Calculations on Al substituting for Ge (site 2 of 3) in Ge3Si3N8 (space group Pm) (1 in 6) with vdW-DF (remark: doubtful: the moment doesn't fit the electron count, so bands are partly filled on this k-mesh) yield a net magnetic moment of the simulation cell (spin only) of 0.743 μ_B and a highest spin magnetic moment among all atomic sites of 0.220 μ_B.
Calculations on L10 NiMn (space group P4/mmm) with WC yield a magnetic moment of 2.2 μB/atom.
Calculations on Mg$_2$AgAu (space group P4/mmm) with SevenNet-l3i5 (machine-learned potential) yield an incompressibility of 71 GPa.
With WC, we obtain for Zn2SnSiN4 (space group Pc) a theoretical bandgap energy of 1.4 eV.
Calculations on the (11-20) facet of GeSnSSe (space group R3m) (6.0 Å film) with HSE06@PBE yield an electron affinity (EA) of 4.0 eV.
With r2SCAN, we obtain for the $\mathrm{As_{Se}}$ defect in Mg$_2$Zn$_2$S$_3$Se (space group P3m1) (1 in 4) (remark: doubtful: the moment doesn't fit the electron count, so bands are partly filled on this k-mesh) a theoretical max. energy gap near E$_F$ of 1.861 eV and a theoretical energy of the lowest unoccupied state relative to the highest occupied state of 0.000 eV.
Calculations on Sr2HfTiO6 (space group I4/m) with SevenNet-0 (machine-learned potential) yield a mean atomic volume of 13 Å3/atom.
Calculations on the (11-20) surface of SrCuSb (space group P63/mmc) (4.5 Å film) with PBEsol yield an average distance from each atom to its closest neighbor of 2.668 Å, a distance between the top and bottom atomic planes of the slab of 2.519 Å and a minimum atomic pair distance r$_{min}$ of 2.493 Å.